Simulation summary

| compound | space group | functional | result |
|---|---|---|---|
| Sr2Ga2Se | R-3m, rhombohedral | r2SCAN+rVV10 | ω_p,mid/ω_p,min 7.0 |
| LiSr2NH2 | Pnma, orthorhombic | DFT-HSE06 | calculated E_gap 2.37 eV |
| Ca2MgTl3 | P-3m1, trigonal | r2SCAN, from the optical spectrum | free-carrier plasma frequency ω_p 6.84 eV |
| LiCuS4 | Pna21 | DFT-r2SCAN | intermediate-to-maximum principal plasma frequency ratio 0.98; CIELAB a* − b* 26 |